crystal & symmetry & case & theory & result \\
\hline
Th2TiN3 & Immm & (110) surface & r2SCAN meta-GGA & surface energy 1.55 J/m² \\
triclinic CsIn2Te4 & P-1, triclinic & - & r2SCAN+rVV10, harmonic & lowest optical phonon at Γ (negative if imaginary) by r2SCAN 21 cm⁻¹; highest phonon at Γ without the LO shift by r2SCAN 196 cm⁻¹; lowest phonon among the waves that double the cell (negative if imaginary) by r2SCAN 10 cm⁻¹; most imaginary phonon (negative, or 0 if there is none) by r2SCAN 0 cm⁻¹; top of the phonon spectrum by r2SCAN 198 cm⁻¹; mean phonon frequency by r2SCAN 90 cm⁻¹ \\